Computed values

With r2SCAN on HSE06 geometries, we obtain for In on Hf's site in HfO2 (Pca21) (charge +1, spin 1, about C1 symmetry, nucleus: O with 2 Hf at 2.12 to 2.18 Å, 1 In at 2.33 Å and 1 O at 2.42 Å, with the most spin) (remark: a lower, rearranged state exists; the electron may be partly the host's own) a nuclear quadrupole coupling constant of ¹⁷O of -9.88 MHz and a spin density integrated over the atom's Voronoi cell of 0.619 electrons.

Calculations on Be at an interstitial site ($\mathrm{Be_{i}}$) in hexagonal hafnium diboride (HfB$_{2}$) (P6/mmm) with optB86b-vdW on r2SCAN geometries (remark: not checked against measurements; may not be converged with the cell's size; it pushes an atom of B off its site) yield a dissolution energy of Be, referenced to bulk Be of 6.22 eV.

With ωB97M-V//r2SCAN+rVV10, we obtain for the ligand transfer O* + POCl3 → O-POCl2* + Cl*, which hands Cl to a top Mg atom (originally bonded to 5 O) on bare MgO(100) (1.41 nm² cell) (remark: not checked against measurements; a lower path may exist) a barrier height measured from the initial state of the reaction path of 0.41 eV, an energy of the transition state relative to the isolated reactants of -0.35 eV, an E$_{b}$,rev of 1.51 eV and an overall energy barrier (largest energy rise from any state to any later state) of 0.41 eV.

With rev-vdW-DF2, we obtain for the reaction Ni(CH2CHCH)(Cp)* → Ni(Cp)* + CH2CHCH* on Al-terminated Ni2Al3(10-11) a d$_{TS}$(Ni-C), breaking bond of 2.57 Å, a magnitude of the imaginary vibrational wavenumber at the saddle point, slab kept rigid of 80 cm⁻¹, a Q$_{ads}$^TS (Bader, net) of -3.29 e and a change in forward activation energy on including zero-point energy of -0.02 eV.

Calculations on thermal ALD of Ni on Ni(111) from Ni(CH2CHCH2)2, then CH3OH (doses: 10 Pa for 2 s then 100 Pa for 10 s, with 5 s purges) with a mean-field microkinetic model on RPBE//rev-vdW-DF2 (worse than guessing on published processes) (remark: this model missed its lab check; the model has no sink for the precursor's carbon, so any that stays limits growth; no growth of Ni, with solid C favoured; that may be false, as this functional puts deposition too far uphill) yield a net Ni gain per ALD cycle at a substrate temperature of 200 °C of 0.00 atoms/nm², a net Ni gain per ALD cycle at a substrate temperature of 300 °C of 0.0069 atoms/nm² and a net Ni gain per ALD cycle at a substrate temperature of 400 °C of 0.020 atoms/nm².

With r²SCAN, we obtain for Pb on B's site in zinc-blende BP (F-43m) a d$_{NN}$(Pb–P) at q = +1 of 2.35 Å, an off-centre displacement of the Pb atom at charge +1 of 0.08 Å, a d$_{NN}$(Pb–P) at q = 0 of 2.37 Å and an off-centre displacement of the Pb atom at charge 0 of 0.10 Å.

Calculations on wurtzite GaN with Sr on 12.5% of the cation sites and Sn on 12.5% of the cation sites (stress-free, one quasi-random Ga36Sr6Sn6N48 cell, lowest unconstrained path found for polarization reversal in 48 formula units) with DFT-LDA (remark: not checked against measurements) yield a ferroelectric switching barrier of 76.5 meV per formula unit.

With HISS + one-dimensional multiphonon theory with HSE06 coupling, we obtain for C at the O position (CO) in monoclinic zirconium oxide (O site with 4 Zr ligands, mean bond length 2.21 Å, net spin moment 0 μB when the charge is 0 and 1 μB when it is -1, metastable geometry at charge 0) (remark: one charge is never the lowest (negative U); a lower electronic state was found; the carrier changes its orbital on the way; one vibration describes it poorly; from an extrapolated curve; such values missed their lab check badly, and real capture can be far faster) an electron capture cross-section σ$_{n}$ at 300 K via direct multiphonon emission, defect charge q = 0 before capture of 4.2e-17 cm².

Calculations on a Ga atom (with a share of the trapped electrons; neighbours O at 1.86, 1.91 and 1.95 Å; nearest metal Ga at 2.35 Å; 1.95 Å from the defect) at an O vacancy holding one H (charge -1; as H on metal; the missing O was bonded to 3 Ga; nearest metals Ga at 1.7 Å, Ga at 2.0 Å, Ga at 2.2 Å, Ga at 3.0 Å and Zn at 3.3 Å) in amorphous InGaZnO$_{4}$ quenched at 3 K/ps with r²SCAN (remark: a learned potential made the glass; metals trap two of the electrons, and in HSE06 such forms are almost never as stable as charge +1) yield a n$_{s}$(defect) − n$_{s}$(no defect) within the same atom's sphere of 0.17.

With rev-vdW-DF2//r2SCAN+rVV10, we obtain for AlEt3 adsorbed on bare wurtzite ZnO(10-10) (molecular adsorption, coverage 0.75 nm⁻²) (remark: not checked against measurements; counts from the monomer, though the vapour can be largely dimers) an adsorption energy E$_{ads}$ (negative = exothermic) of -2.46 eV.

Calculations on the reaction O-SiHMe2* + H2O → O-SiMe2(OH)* + H2 (co-reactant's ligand exchange; following O-H* + SiH2Me2 → O-SiHMe2* + H2; the grafted Si is bonded to one O of the surface) on α-cristobalite SiO$_{2}$(101) with a single-silanol surface concentration of 4.9 × 10¹⁴ cm⁻² (1.63 nm² surface cell) with RPBE//r2SCAN+rVV10 (remark: not checked against measurements) yield a reactant E$_{ad}$ (negative for exothermic adsorption) of -0.27 eV, an overall reaction energy ΔE (isolated reactants → isolated products) of -1.08 eV, a reaction energy ΔE$_{r}$ before product desorption, referenced to the separated reactants of -1.08 eV and a desorption energy of the gaseous byproduct of 0.00 eV.

With PBE0-D3(BJ)/SMD//B3LYP-D4, we obtain for the aqueous cleavage of the Si-Si bond of Si(SiH3)(OH)2-SiH3 (a cluster model of silicon) by water (1 further explicit water, in pure water, associative path) (remark: this method missed its lab check; the change with temperature is unreliable) a log10 of the Eyring rate constant per bond (s⁻¹) in pure water at 80 °C of -4.7 and a log10 of the Eyring rate constant per bond (s⁻¹) in pure water at 160 °C of -2.7.

Calculations on an isolated Mo adatom on graphene under 1.5% biaxial tensile strain with r2SCAN+rVV10 (remark: functionals disagree on its spin) yield a closest C separation at the diffusion saddle point (lowest-barrier hop) of 2.51 Å, a height above the topmost atom of the clean surface at the saddle point of the lowest-barrier hop of 2.45 Å, a Bader partial charge at the lowest-barrier hop's transition state of 0.34 e and an abs(m$_{s}$) of the adatom from Hirshfeld partitioning, saddle point of the lowest-barrier hop of 5.20 μB.

Calculations on the reaction Y(NMe2)* + 2 F* → Y vacancy + YF2(NMe2)(g) at a top Y atom (originally bonded to 3 O and 3 F) on fluorinated bixbyite Y$_{2}$O$_{3}$(111) with 3.1 F/nm² (surface unit cell of 1.94 nm²) with HSE06-D3(BJ)//r2SCAN+rVV10 (remark: not checked against measurements) yield an E$_{des}$(etch product) of 7.98 eV.

With DD-RSH-CAM, we obtain for W on Zn's site in Zn2SnO4 (P4122) (on the 4a site with 6 O neighbours at a mean 2.13 Å) (remark: this charge state isn't settled) a d$_{NN}$(W–O) at q = +4 of 1.80 Å, an off-centre displacement of the W atom at charge +4 of 0.08 Å, a d$_{NN}$(W–O) at q = +3 of 1.90 Å, an off-centre displacement of the W atom at charge +3 of 0.00 Å, a d$_{NN}$(W–O) at q = +2 of 1.97 Å and an off-centre displacement of the W atom at charge +2 of 0.05 Å.

Calculations on polar orthorhombic (Pca21) ZrO$_{2}$ with N on 1.56% of the anion sites and Cl on 1.56% of the anion sites (no applied stress or strain, modeled with a Zr$_{32}$O$_{62}$NCl cell) with r2SCAN+rVV10 yield an effective coordination number of Cl of 3.1 and a mean Cl bond length of 2.476 Å.

With rev-vdW-DF2, we obtain for Rh(100) with adsorbed Rh(CH$_{3}$)(PF$_{3}$)$_{2}$ (remark: a bond is so stretched that an adsorbate may be little more than its pieces) a shortest bond from adsorbate Rh to surface Rh of 2.54 Å, a d(C_ads–Rh_surf), shortest of 2.10 Å, a d(P_ads–Rh_surf), shortest of 2.17 Å, a Rh–C bond length in the adsorbate of 2.32 Å, a Rh–H bond length in the adsorbate of 1.87 Å and a C–H bond length in the adsorbate of 1.17 Å.

With RPBE ΔSCF on r2SCAN+rVV10 geometries, we obtain for an N atom (in a molecule with no bond to the surface; bonded to 2 C and Si) of intact adsorbed trimethyl(pyrrolidino)silane on Ru(0001) slab with H adatoms in threefold fcc sites at full monolayer coverage (coverage = 0.99/nm2) (remark: not checked against measurements; the hole is probably overscreened in this small cell) a core-level N 1s binding-energy shift (relative to N bonded to 2 C and Si in gaseous SiMe3(NC4H8), after adding the adsorbate-free surface's work function) of -0.85 eV.

Calculations on Hf on In's site next to N on O's site in bixbyite In2O3 (Ia-3) (charge 0, C1 symmetry, local vibrational mode: the only one) with r²SCAN (remark: its lab check passed, but had no case like this) yield a harmonic wavenumber shift Δν for ¹⁵N-for-¹⁴N substitution at the defect's nitrogen atom of -16.6 cm⁻¹.

Calculations on an In atom (bonded to 6 O; 3.03 Å from the defect) at interstitial H (charge -1; as H on metal; nearest metals In at 1.7 Å, In at 3.0 Å, Ga at 3.1 Å, Ga at 3.3 Å and Ga at 3.6 Å) in amorphous 2:3:1 indium-gallium-zinc oxide with HSE06 on r2SCAN geometries (remark: such values missed their lab check, which had only other elements; a learned potential made the glass; usually not the lowest form at this charge) yield a ¹¹⁵In C_Q of 106 MHz.

Calculations on I at the Se position (ISe) in alpha-germanium monoselenide (Pnma) with r2SCAN+rVV10 with HSE06 band edges (remark: a further charge may be stable; this method missed its lab check) yield a single stable charge state of the dopant of 1 e.

With HSE06 at r2SCAN's lattice, we obtain for a pair made of O at an interstitial site and a C interstitial ($\mathrm{O_{i}}$–$\mathrm{C_{i}}$) in 4H-silicon carbide (4H polytype, charge -1, Cs symmetry, local vibrational mode: the 3rd highest of 5 found about its light atoms, shared by the defect's C and O) (remark: may lie within the host's longitudinal optical band) a mode frequency (harmonic) of 1072 cm⁻¹.

Calculations on Ti on Si's site in Mo3Si (Pm-3n) with r²SCAN yield a net Bader charge of titanium of 1.22 e, a magnetic moment on the Ti atom of 0 μB, a relaxation volume ΔV$_{rel}$ of 5.2 Å³ and a d$_{min}$(Ti-Mo) of 2.77 Å.

With HSE, we obtain for a pair made of Si at the B position and antisite B on the N sublattice (SiB–BN) in h-boron nitride (at the measured lattice, charge 0, spin 1/2, about Cs symmetry, nucleus: B with 2 B at 1.61 Å and 1 Si at 1.76 Å, part of the defect and with the most spin) a ¹¹B quadrupolar coupling constant C$_{Q}$ of 3.37 MHz, an electric field gradient asymmetry parameter of 0.48, a spin density integrated over the atom's Voronoi cell of 0.484 electrons, a PAW-sphere s spin population of the atom of 0.056 electrons and a l = 1 component of the spin population in the atom's PAW sphere of 0.205 electrons.